{"compound": "Au3F2S", "space_group": "Immm", "system": "+1.6% uniaxial strain along [100]", "method": "r2SCAN+D3(BJ)-ATM", "density of electronic states g(E) within roughly 0.2 eV on either side of the Fermi level [states/eV per atom]": 0.220, "E_strained − E_unstrained [meV atom⁻¹]": 0.903, "uniaxial stress σ (positive in tension) [GPa]": 1.101}
{"compound": "ZrNiCuAl", "space_group": "P63mc", "method": "PBEsol", "density of electronic states g(E) within roughly 0.2 eV on either side of the Fermi level [states/eV per atom]": 0.596, "G_Hill [GPa]": 69.50, "modulus of elasticity (Hill average) [GPa]": 180.8, "C11 [GPa]": 255.8, "C12 [GPa]": 108.7, "C13 [GPa]": 94.34}